Task: estimate the r2SCAN ΔSCF on HSE06 geometries result for a Si atom (bonded to 1 H at 1.46 Å and 3 N at 1.67 to 1.82 Å; 3.6 Å into the amorphous Si3N4 from the interface) in a stack of (111)Si/Si3N4 structure (remark: atoms' shifts narrowly missed their lab check; one small model of the interface; the frozen core made Si's shifts 12% too large in test molecules; includes this model's interface dipole).
Answer: ΔE_B(Si 2p) referenced to the average line position inside the silicon 2.58 eV